HSE06 on r2SCAN geometries run on a-InGaZnO4 (low density, 4.75 g/cc), O atom (bonded to 1 In, 1 Ga and 1 Zn; 1.68 Å from the defect) at interstitial H (charge +1; as a hydroxyl; nearest metals In at 2.5 Å, In at 2.5 Å, Zn at 2.6 Å, In at 2.7 Å and In at 2.7 Å) (remark: such values missed their lab check; a learned potential made the glass) finished: quadrupole coupling C_Q of ¹⁷O = 4.81 MHz
r2SCAN ΔSCF on r2SCAN+rVV10 geometries run on amorphous SiO2 with 4.1 F atoms/nm², Cl atom (bonded to Si of the surface) of reacted BCl3 (split into BCl2 (on O) and Cl (on Si)), surface concentration Γ = 0.69 nm⁻² (remark: not checked against measurements; one small patch, and a learned potential made the glass; the surface is metastable, as it has a lower form; other products may be lower) finished: core-level Cl 2p3/2 binding-energy shift (relative to Cl bonded to B in gaseous BCl3) = -0.83 eV, initial-state part of the Cl 2p3/2 shift (relative to Cl bonded to B in gaseous BCl3) = 0.12 eV, final-state (screening) part of the Cl 2p3/2 shift (relative to Cl bonded to B in gaseous BCl3) = -0.95 eV